Computed values

## Heusler GaCo2Hf, -3% [111] uniaxial strain
r2SCAN results
lowest optical phonon frequency at Γ (imaginary shown as negative): 189.1 cm⁻¹

## rhombohedral zinc selenide (ZnSe) (space group R3m)
r2SCAN results
density: 5.271 g cm⁻³
average distance from each atom to its closest neighbor: 2.453 angstrom
lattice parameter a: 4.004 angstrom
cell length c: 58.96 angstrom
mean Zn-site bond distance (CN = 4): 2.454 angstrom
experiment: ZnSe (zincblende, F-43m): density 5.27 g/cm³

## NaAgGa2Te4 (space group I-4)
AM05 results
Debye temperature ΘD from the average sound velocity: 149.5 K

## orthorhombic Ga3NP2 (space group Imm2), (001)-plane biaxial strain: -0.8%
PBEsol results
calculated band gap: 0.24 eV

## rhombohedral niobium telluride (NbTe2) (space group R3m)
r²SCAN+D3(BJ) results
density: 7.169 g cm⁻³
average distance from each atom to its closest neighbor: 2.795 angstrom
lattice parameter a: 3.683 angstrom
cell length c: 20.59 angstrom
mean Te-site bond distance (CN = 3): 2.797 angstrom
experiment: NbTe2 (hexagonal): density 7.62 g/cm³

## tetragonal CoAu2Ba2O2Se2 (space group I4/mmm), at the lattice parameters of Ba2Ag2CoO2Se2
PBEsol results
D(E) averaged from about 0.2 eV below to about 0.2 eV above EF: 0.463 states/eV per atom
degree of spin polarisation around EF: -72.81 %
largest single-site spin moment (m_max): 1.990 Bohr magnetons

## monoclinic vanadium platinum germanide (VPtGe) (space group P2_1/m)
rVV10 results
calculated band gap: 0.00 eV

## trigonal AlIn2PAs2 (space group P3m1)
r2SCAN results
lattice parameter a: 4.167 angstrom
cell length c: 10.22 angstrom
density: 4.723 g cm⁻³
average distance from each atom to its closest neighbor: 2.511 angstrom